Computed values

| Crystal | Symmetry | Method | ρ [g/cm^3] | ⟨dNN⟩ [Å] | Unit-cell edge length a [Å] | c-axis lattice parameter [Å] | Average distance from the Cl site to the atoms in its nearest-neighbour shell [Å] |
|---|---|---|---|---|---|---|---|
| Ba2MgCl6 | P-3m1 | DFT-PBE | 3.178 | 2.867 | 5.173 | 11.54 | 3.326 |